Computed values

Calculations on monoclinic AgO with DFT-HSE06 yield a theoretical minimum vertical gap between the valence and conduction bands of 1.09 eV.